Within r2SCAN on r2SCAN+rVV10 geometries, 2H-MoS2 (P63/mmc) containing 2.3×10²¹ cm⁻³ substitutional N_S defects (6.25% of S sites) (bulk layered crystal, periodic array of neutral dopants, at the undoped r2SCAN+rVV10 lattice, no spin-orbit coupling) (remark: not checked against measurements; its carriers are neither clearly free nor bound; the valence band edge is ill-defined) is found to have a doping-induced shift of the lowest VBM-derived level of -0.461 eV, a VBM spectral weight (lowest split component) of 47 %, a dopant-induced energy shift of the second-lowest-lying state split from the valence-band edge of 0.777 eV and a Bloch spectral weight of the second level of the split VBM in order of increasing energy of 45 %.
Within TASK on r2SCAN geometries, crystalline germanium (Fd-3m) with 3.4×10²⁰ cm⁻³ of thallium impurities occupying 0.781% of the lattice sites (periodic array of neutral dopants, at the undoped r2SCAN lattice, no spin-orbit coupling, conduction band edge taken at L) (remark: not checked against measurements) is found to have a doping-induced shift of the lowest VBM-derived level of -0.578 eV, a VBM spectral weight (lowest split component) of 9 %, a dopant-induced energy shift of the second-lowest-lying state split from the valence-band edge of 0.115 eV and a Bloch spectral weight of the second level of the split VBM in order of increasing energy of 90 %.